Task: estimate the DFT-LDA result for CoB2SnO6 (R-3, No. 148).
Answer: largest spin moment on one atom 2.593 μB

Q: What does GGA-PBEsol give for the (10-10) surface of Zr3Pt2PdZn3 (P-62m) (18.6 Å film)?
A: The work function is 4.09 eV.

Task: estimate the r²SCAN result for Ti5Zn4Al (P4/mmm) (remark: doubtful).
Answer: energy of formation -0.31 eV per atom

Task: estimate the GGA-PBEsol result for a (1 1 0) slab of ScPt2In (P4/mmm, No. 123) (7.3 Å slab).
Answer: work function 4.34 eV

Q: What does r²SCAN+rVV10 give for neutral interstitial O in Sc2Pt3Al (R-3m, No. 166) (pure-element reservoirs, 24-atom supercell)?
A: The defect formation energy is -3.18 eV.

Task: estimate the r²SCAN result for a (1 0 0) slab of Ta4CS5 (C2/m, No. 12) (14.6 Å slab) (remark: doubtful).
Answer: work function 4.09 eV

Task: estimate the HSE06+D3 result for a 2D form of ZrS2I2 (C2/m, No. 12) (layer number N = 1).
Answer: cleavage energy 0.14 J/m²

Q: What does PET-OMAD-S (machine-learned potential) give for a neutral Pt-on-Ga antisite in NbPt6Ga (P4/mmm, No. 123) (pure-element reservoirs, 32-atom supercell)?
A: The defect formation energy is 1.66 eV.

Q: What does HLE17 give for ordered MoS1.5Te0.5 (C2/m, No. 12)?
A: The mean electron mass is 0.84 electron masses.

Task: estimate the r²SCAN result for ZrVF6 (I4/mmm, No. 139).
Answer: largest spin moment on one atom 2.650 μB

Task: estimate the GLLB-SC result for Sn2PtSe6 (R-3, No. 148).
Answer: hole mass (harmonic mean over directions) 0.394 m_e

Task: estimate the r²SCAN0 result for Hf substituting for V (site 3 of 3) in Ba2V3O9 (P21) (1 in 6) (remark: doubtful).
Answer: calculated widest gap near the Fermi level 4.744 eV

Task: estimate the r²SCAN result for a (10-10) slab of Ti6Pb2O (P-3m1, No. 164) (15.4 Å slab).
Answer: work function 4.08 eV

Task: estimate the GGA-PBEsol result for LuTaO4 (I4_1/a, No. 88).
Answer: energy of formation -3.30 eV per atom

Q: What does EAM (force field) give for a (1 0 1) slab of ZrW4Mo5 (P4/mmm, No. 123) (12.4 Å slab)?
A: The surface energy is 2.68 J/m².

Q: What does GGA-PBEsol give for a neutral Y-on-Rh antisite in Y2Ir3Rh (R-3m, No. 166) (supercell size: 24 atoms)?
A: The density of states within about 0.4 eV of the Fermi level is 0.785 states/eV per atom.